Formula  Symmetry  Functional  Co 3d orbital occupancy per atom  EF-referenced center of mass of the occupied Co 3d partial DOS [eV]  Rh 4d orbital occupancy per atom  EF-referenced center of mass of the occupied Rh 4d partial DOS [eV]  Se 4p orbital occupancy per atom  EF-referenced center of mass of the occupied Se 4p partial DOS [eV]
Rh2CoSe4  C2/m  r2SCAN  7.6  -2.90  8.0  -2.98  4.4  -4.02